Calculated properties

* tetragonal GdSn2Zn in P4/nmm: r²SCAN mean E_vac for a set of vacancies 1.09 eV
* tetragonal Ga3Sr2Zn5 in P4mm: r²SCAN mean E_vac for a set of vacancies 1.31 eV
* orthorhombic CuLa3Ni3 in Cmcm: r²SCAN mean E_vac for a set of vacancies 0.99 eV
* trigonal Al2Ge2La in P-3m1: r²SCAN mean E_vac for a set of vacancies 0.87 eV
* orthorhombic GaGeInY2 in Pmc21: r²SCAN mean E_vac for a set of vacancies 1.54 eV
* orthorhombic Bi2Ge2La5 in Cmce: r²SCAN+rVV10 mean E_vac for a set of vacancies 1.37 eV
* orthorhombic Ge3Sr2 in Cmcm: r²SCAN mean E_vac for a set of vacancies 0.26 eV
* tetragonal Fe3Ni2 in P4/mmm: r²SCAN mean E_vac for a set of vacancies 1.88 eV
* monoclinic Ir3NiSb8 in P2/m: r²SCAN mean E_vac for a set of vacancies 2.31 eV
* tetragonal CuSn2Y in P4/nmm: r²SCAN mean E_vac for a set of vacancies 0.98 eV
* tetragonal Ga3MgTb in I-4m2: r²SCAN mean E_vac for a set of vacancies 0.13 eV
* tetragonal dihafnium silicide (Hf2Si) in I4/mcm: r²SCAN mean E_vac for a set of vacancies 3.63 eV